Computed values

compound  space group  system  theory  remark  result  lab value
lithium nickel phosphide LiNi2P2  I4/mmm  substitutional cadmium impurity at the lithium site, on 1 of 5 sublattice sites  PBEsol  -  substitution energy E_sub 1.69 eV  -
Pt2Si  P31m  Cr substituting for Si (site 1 of 2), 1 in 9  HSE06  doubtful  substitution energy E_sub 2.83 eV  -
intermetallic V4W3Cr  P4/mmm  neutral chromium-on-vanadium antisite defect (8-fold site), 32-site supercell  LDA  -  density of states within about 0.4 eV of the Fermi energy 0.863 states/eV per atom  -
strontium copper selenide SrCu2Se2  P-3m1  (11-20)-oriented surface, 10.3 Å thick layer  N12  -  E_vac − E_VBM 3.51 eV  -
magnesium cadmium mercury selenide Mg2Cd4HgSe7  R3m  neutral mercury-on-magnesium antisite defect (site 2 of 2), 42-atom host supercell, chemical potentials taken from the elemental phases  r²SCAN  -  energy of formation 2.44 eV  -
nickel silicide Ni2Si  P4/nmm  (100)-oriented surface, 5.1 Å thick layer  HSE06  -  calculated energy band gap 0.00 eV  bulk Ni2Si (Pnma): band gap = 0 eV (metallic, no gap)
La6SiGe2Se3  C2/m  -  r2SCAN-L  -  calculated highest occupied to lowest unoccupied eigenvalue gap 0.000 eV  -
In4AlGaTe2Se4  Cm  -  HSE06+D3  -  ρ 5.107 g/cm3; average nearest-neighbour interatomic distance 2.618 Å; unit cell dimension a 20.98 Å; b lattice parameter 4.034 Å; c-axis lattice parameter 8.980 Å; ∠(a, c) of the conventional cell 105.4 degrees  -
intermetallic SrMgAu5  I-4m2  -  r2SCAN+rVV10  -  density of states within about 0.4 eV of the Fermi energy 0.318 states/eV per atom  -
Ba3SSe2  P-3m1  substitutional bromine impurity at the sulfur site, on 1 of 4 sublattice sites  r²SCAN  -  calculated largest gap near E_F 2.345 eV; calculated highest occupied to lowest unoccupied eigenvalue gap 0.000 eV  -
copper tin telluride Cu2SnTe3  Imm2  (010)-oriented surface, 12.9 Å thick layer  WC  -  work function 4.44 eV  -
In2SeS  -  2D form  WC  -  electron affinity (EA) 4.46 eV  -